Computed values

[ωB97M-V//r²SCAN+rVV10] clean (110) surface of GaP, etch step (*F)(*PH)GaF2 → the surface without it + GaF3(g) (GaF3 leaving; once the site has reacted with 3 HF), lateral cell area of 1.25 nm² (remark: not checked against measurements; it's only for a move to another site): energy of reaction to the adsorbed products, desorption energy not included = 0.05 eV
[optB88-vdW//rev-vdW-DF2] elementary step SiHOC(CH3)(CHC(CH3)(O))* → SiOC(CH3)(CHC(CH3)(O))* + H* over the Pt(111) slab (remark: not checked against measurements): ΔE_rxn (species adsorbed separately) = 0.12 eV
[rev-vdW-DF2//r²SCAN+rVV10] unpassivated Ti(0001) surface, reaction SiH2Cl2 → SiH2Cl* + Cl* (dissociative adsorption), 1.19 nm² slab cell (remark: not checked against measurements; its electronic state is in doubt; other bonds change too; r2SCAN+rVV10's magnetism here may be an artefact): reaction energy ΔE, separated reactants → product = -5.40 eV
[RPBE//rev-vdW-DF2] SiI3CH2CHCH2* dissociation into CH2CHCH2* and SiI3* on the Co/Si-terminated CoSi2(110) surface (remark: not checked against measurements): ΔE_rxn (species adsorbed separately) = -0.79 eV
[r²SCAN+rVV10] clean hexagonal La2O3(0001), etch step *LaBr + *O + HBr(g) → *LaBr-Br + *O-H (HBr splitting its H-Br bond; once the site has reacted with 1 HBr), periodic slab with a lateral area of 1.20 nm² (remark: not checked against measurements; other bonds change too): E(product) − E(separated reactants) at the best site found = -1.85 eV
[r²SCAN on r²SCAN+rVV10 geometries] amorphous phase of Nb2O5, reaction Nb-O + H2 → Nb-H + H-O of one molecule with one Nb-O bond, one bond selected for low TS and product energies, r = 1.88 Å, CN(attacked Nb) = 5 O, CN(leaving O) = 2 Nb, angle at the leaving atom 99° (remark: the same calculation in r2SCAN+rVV10 missed its lab check on reaction energies; a learned potential made the glass; other bonds change too; the search is unsure in glasses with a metal; reducing the cations instead may be far more favourable; the attacked bond doesn't fully break): reaction energy relative to the gas-phase molecule and the pristine glass (negative = exothermic) = -0.23 eV
[RPBE//r²SCAN+rVV10] H-Si(100) surface (2×1, 1 H on each dimer atom), etch step (*Si)2(*SiH)SiH + F2(g) → (*Si)(*SiH)SiHF + *SiF (F2 breaking the Si-Si back bond; biaxially strained by -2%), periodic slab with a lateral area of 1.14 nm² (remark: not checked against measurements): ΔE (separated reactants → product) = -5.89 eV
[rev-vdW-DF2 on r²SCAN+rVV10 geometries] amorphous phase of Hf2Si2O5N2, reaction Si-N + HBr → Si-Br + H-N of one molecule with one Si-N bond, mean value for 3 representative bonds (remark: the same calculation in r2SCAN+rVV10 missed its lab check on reaction energies; a learned potential made the glass; the search is unsure in glasses with a metal; many such bonds gave no path; at some sites the attacked bond doesn't fully break): reaction energy relative to the gas-phase molecule and the pristine glass (negative = exothermic) = 0.65 eV
[optB88-vdW//rev-vdW-DF2] adsorbed CH3CHCH2 → adsorbed CH2CHCH2 + adsorbed H on θ-CuAl2(101) with Al/Cu termination (remark: not checked against measurements; the surface itself rearranges): ΔE_rxn (species adsorbed separately) = 0.04 eV
[ωB97M-V//r²SCAN+rVV10] otherwise H-covered AlN(0001), reaction Cl* + H* → HCl(g) (recombinative desorption) at two neighbouring top atoms (Al-Cl and Al-H), H on three top atoms in four, 1.00 nm² cell (remark: not checked against measurements): overall reaction energy, products separated = 4.60 eV
[optB88-vdW//rev-vdW-DF2] the reaction tmm* → CH2CCH2* + CH2* on Hf/N-terminated HfN(100), tmm: trimethylenemethane (remark: not checked against measurements): ΔE_rxn (species adsorbed separately) = 1.34 eV
[RPBE//rev-vdW-DF2] CH3CH2I* → C2H5* + I* on Ru(0001) precovered with 2.9 PF3/nm², simulation cell of 1.02 nm² in the surface plane (remark: not checked against measurements): ΔE_rxn (species adsorbed separately) = -1.20 eV
[r²SCAN+rVV10] Ge(001)-(2×1):H surface, apart from the reacting sites, reaction F* + H* → HF(g) (recombinative desorption) at neighbouring atoms of two dimers in one row (Ge-F and Sn-H), 2.56 nm² slab cell (remark: not checked against measurements): overall reaction energy, products separated = 1.62 eV, E_rxn, adsorbed final state, no desorption = 1.26 eV, product desorption energy = 0.36 eV
[optB88-vdW//rev-vdW-DF2] the reaction (CH3)3CNH2* → CH3C(CH2)(CH3)NH2* + H* on Co(0001) (remark: not checked against measurements): ΔE_rxn (species adsorbed separately) = 0.23 eV
[ωB97M-V//r²SCAN+rVV10] clean (110) surface of InAs, etch step (*As)(*AsH)(*F)InF2 → the surface without it + InF3(g) (InF3 leaving; once the site has reacted with 3 HF), lateral cell area of 1.57 nm² (remark: not checked against measurements; it's only for a move to another site): energy of reaction to the adsorbed products, desorption energy not included = 0.20 eV
[PBE0-D3(BJ) on r²SCAN+rVV10 geometries] silicon-rich hydrogenated amorphous silicon nitride (SiN:H) with 13% H (modelled as Si52N56H16), reaction Si-N + HBr → Si-Br + H-N of one molecule with one Si-N bond, at one 1.74 Å bond picked for a low transition state and for a low product, with the attacked Si bonded to 2 N and 2 Si, and the leaving N to 1 H and 2 Si at angles of 113° and 138° to the bond (remark: the same calculation in r2SCAN+rVV10 missed its lab check on reaction energies; the glass is a bond-switching model; the attacked bond doesn't fully break): reaction energy relative to the gas-phase molecule and the pristine glass (negative = exothermic) = -0.84 eV
[RPBE//rev-vdW-DF2] the reaction Ti(cyclo[CCHCHCHCHCH])(C6H6)* → Ti(C6H6)* + cyclo[CCHCHCHCHCH]* on Si-terminated TiSi(210) (axes b < c < a) (remark: this method puts whole depositions too far uphill; an adsorbate's ring lies on the surface, and has nearly left its metal): ΔE_rxn (species adsorbed separately) = -0.43 eV
[RPBE//rev-vdW-DF2] loss of one H atom from adsorbed AlHF2 to the surface, forming AlF2* and H*, on Al-terminated NiAl(100) (remark: this method puts whole depositions too far uphill): ΔE_rxn (species adsorbed separately) = -0.14 eV
[PBE0-D3(BJ) on r²SCAN+rVV10 geometries] amorphous TiO2, reaction Ti-O + HCl → Ti-Cl + H-O of one molecule with one Ti-O bond, at one 1.92 Å bond picked as typical, with the attacked Ti bonded to 6 O, and the leaving O to 3 Ti at angles of 102° and 160° to the bond (remark: the same calculation in r2SCAN+rVV10 missed its lab check on reaction energies; a learned potential made the glass; other bonds change too; the search is unsure in glasses with a metal; the molecule splits at another bond first; the attacked bond doesn't fully break): reaction energy relative to the gas-phase molecule and the pristine glass (negative = exothermic) = 1.14 eV
[r²SCAN+rVV10//rev-vdW-DF2] elementary step Si3H8* → SiH3SiH2SiH2* + H* on NiSi(111) (Ni/Si termination, CO precoverage 8.6 nm⁻²), simulation cell of 1.16 nm² in the surface plane (remark: not checked against measurements; the surface itself rearranges; the layer rearranges into a higher form than its reference, and a lower one may exist): ΔE_rxn (species adsorbed separately) = -0.44 eV
[rev-vdW-DF2//r²SCAN+rVV10] Ir(111) with 8.8×10¹⁴ O/cm² on its terrace, etch step *IrO2 + *O → IrO3(g) (the Ir is an adatom, and takes O from the terrace), lateral cell area of 1.02 nm² (remark: not checked against measurements; its electronic state is in doubt; the open-shell product is less sure): energy of reaction with the products at infinite separation = 1.86 eV, E_des of the gaseous product = 2.10 eV, negative of the adsorption energy of the gaseous product in its most stable adsorbed form found = 2.43 eV
[optB88-vdW//rev-vdW-DF2] hexagonal MoSi2(10-11) surface reaction MoBr4(ad) + H(ad) → MoBr3(ad) + HBr(ad) (Si termination) (remark: this method puts whole depositions too far uphill; the surface itself rearranges): ΔE_rxn (species adsorbed separately) = 0.97 eV
[rev-vdW-DF2 on r²SCAN+rVV10 geometries] amorphous SiOₓ with x = 1.5 (modelled as Si44O66), reaction Si-O + NH3 → Si-NH2 + H-O of one molecule with one Si-O bond, at one 1.64 Å bond picked for a low transition state, with the attacked Si bonded to 3 O and 1 Si, and the leaving O to 2 Si at an angle of 141° to the bond (remark: the same calculation in r2SCAN+rVV10 missed its lab check on reaction energies; the glass is a bond-switching model): reaction energy relative to the gas-phase molecule and the pristine glass (negative = exothermic) = 0.37 eV
[HSE06-D3(BJ)//r²SCAN+rVV10] hydroxylated α-Al2O3(0001), with 15.3 bridging OH per nm², reaction O-H* + O-SiH2(NHtBu)* → (O)2SiH2* + tBuNH2 (later ligand exchange; following O-H* + SiH2(NHtBu)2 → O-SiH2(NHtBu)* + tBuNH2; the grafted Si is bonded to one O of the surface), 1.37 nm² cell (remark: not checked against measurements): best-site reaction energy, products separated = 0.48 eV